DFT results

compound	symmetry	theory	remark	ΔH_f [eV per atom]
Ir3Pd	Pm-3m	PBE	-	0.18
Al2GaLi3S6	C2	r2SCAN+D3(BJ)-ATM	doubtful: it includes the strain energy of another functional's geometry	-1.21
BeO2Zn	Pmn2_1	LDA	-	-2.30
GeNi2Si	P2_1	r2SCAN	-	-0.20